* Ru3Pt3Hf2 [Pmmm]: rev-vdW-DF2 density of states within about 0.2 eV of the Fermi level 0.921 states/eV per atom
* MnFe3 [P4/mmm]: r2SCAN volume 11.5 Å³/atom
* tetradymite-type Sb2SeTe2 [R-3m]: rVV10 shear modulus (Hill average) 20.40 GPa, Young's modulus (Hill average) 51.15 GPa, elastic constant C11 76.53 GPa, elastic constant C12 19.94 GPa, elastic constant C13 22.61 GPa, elastic constant C33 40.71 GPa
* Cu3Ni5 [R-3m]: SevenNet-0 (machine-learned potential) energy of formation 0.02 eV/atom
* cooperite (platinum(II) sulfide): M06-SX calculated smallest direct gap 2.337 eV; vs experiment: optical gap 0.8 eV (tetragonal, B17, polycrystal)
* Sn4H8N2S2 [C2/c]: HSE06 calculated smallest direct gap 2.836 eV
* Sn2GeC5 [Imm2]: r2SCAN+SOC energy of formation 1.00 eV/atom
* Fe3Ni7 [C2/m], +4.5% biaxial strain in the (001) plane, other dimensions held: PBEsol spin polarisation near the Fermi level -63.50 %, largest spin moment on one atom 2.957 μB, energy relative to the unstrained cell 60.08 meV/atom, mean in-plane stress, positive in tension 17.83 GPa
* Pb3CdSe4 [P4/mmm], +2% biaxial strain in the (100) plane: r2SCAN-L volume 29.0 Å³/atom
* IrCo5 [P-62m], +3.6% shear strain between [1-100] and [0001]: LDA net moment 1.09 μB/atom
* C7H8O2Te [P-1]: LDA (remark: doubtful: it includes the strain energy of another functional's geometry) energy of formation -0.19 eV/atom
* D022 titanium trialuminide: PBEsol elastic constant C13 48.52 GPa, elastic constant C33 226.9 GPa, elastic constant C44 97.80 GPa, Poisson's ratio (Hill average) 0.177, longitudinal speed of sound in a polycrystal 8.255 km/s, transverse speed of sound in a polycrystal 5.173 km/s; vs experiment: C13 45.5 GPa (tetragonal, single crystal), C33 217.5 GPa (tetragonal, single crystal), C44 92 GPa (tetragonal, single crystal), Poisson's ratio 0.18
* C2Cl16Si6 [P-1], at 4.5 GPa: HSE06+D3 mean electron mass 0.97 m_e
* lanthanum (La) [P63/m]: LDA density of states within about 0.4 eV of the Fermi level 1.692 states/eV per atom
* CdAg2SiSe4 [I-42m]: r2SCAN (remark: without LO-TO splitting) top optical phonon 408 cm-1
* MnFe5In4 [P4/mmm]: HSE12 calculated band gap 0.00 eV